Calculated properties

When a gas-phase ligand-exchange intermediate (reactants Al(CH3)2Cl + BH3, products AlH(CH3)2 + BH2Cl) (spin singlet, original and newly formed bonds coexisting) is calculated with ωB97X-D3(BJ), the distance between the B and Cl atoms that become bonded in the reaction is 1.99 Å and the B-Cl Mayer bond order (bond formed by the reaction) is 0.67.
When polar orthorhombic (Pca21) ZrO2 with Sc on 6.25% of the cation sites and compensating vacancies on 1.56% of the O sites ((111) film at -3% biaxial strain, one quasi-random Zr30Sc2O63 cell) is calculated with DFT (r2SCAN) (remark: not checked against measurements), the mean strain-clamped static permittivity, electronic plus ionic is 24.7, the static relative permittivity εr along the film normal at constant strain is 25.5, the direction-averaged optical permittivity is 4.99, the static dielectric tensor component ε11 at fixed strain, with 1 along the long axis a is 20.3, the clamped static relative permittivity along b is 24.6 and the polar-axis (c) static dielectric constant, strain-clamped is 29.2.